HCN/Mo5Si3(110) (Si-terminated); rev-vdW-DF2 (remark: this method missed its lab check on binding energies); harmonic Gibbs free energy of adsorption at 10 Pa and 200 °C: -0.42 eV; harmonic Gibbs free energy of adsorption at 10 Pa and 300 °C: -0.16 eV; harmonic Gibbs free energy of adsorption at 10 Pa and 400 °C: 0.09 eV
complex of substitutional magnesium on the titanium site and one oxygen vacancy at a (100) 180° domain wall in tetragonal BaTiO3, a and b fixed to the SrTiO3 lattice, charge state 0, defect pair at (0.5, 0.5, 0.5) and (0.5, 0.5, 0) in the nonpolar parent cell, wall area 65 Å² per pair, wall kept planar during motion; LDA on r²SCAN+rVV10 geometries (remark: not checked against measurements; the defect partly reverses its neighbours; may not be converged with the cell's length); ΔE‡ of the domain-wall step through the defect, easier direction: 0.150 eV; Ea for the wall step through the defect, harder direction: 0.156 eV; overall energy barrier for the domain wall to pass the defect, easier direction: 0.380 eV; maximum cumulative energy rise as the domain wall passes the defect, harder direction: 0.418 eV
3C-silicon carbide, beryllium replacing silicon, minimum-energy configuration at every charge state; HSE06 (remark: the spin is unsure; not checked against measurements); relaxation volume ΔV_rel of the 0 charge state: 0.0 Å³; lowest (most negative or least positive) strain derivative of the formation energy among defect orientations, (001) biaxial tension, q = 0: -30 meV/%; maximum dE_f/dε over defect orientations for biaxial tensile strain in the (001) plane, charge state 0: 16 meV/%; strain sensitivity of the defect formation energy under [110] uniaxial tensile stress, signed minimum over orientations (q = 0): -32 meV/%; strain sensitivity of the defect formation energy under [110] uniaxial tensile stress, signed maximum over orientations (q = 0): 8 meV/%
splitting of adsorbed CH3N into adsorbed CH2N and one hydrogen adatom on the silicon-terminated (210) face of TiSi (axis lengths b < c < a); harmonic transition-state theory on RPBE//rev-vdW-DF2; log₁₀ of the forward rate constant kf (s⁻¹) at 200 °C: 4.2; log₁₀ of the forward rate constant kf (s⁻¹) at 300 °C: 5.6; log₁₀ of the forward rate constant kf (s⁻¹) at 400 °C: 6.7; log10 of the reverse rate coefficient in s⁻¹ per surface site at 300 °C, for unit coverages of the reacting species: 11.4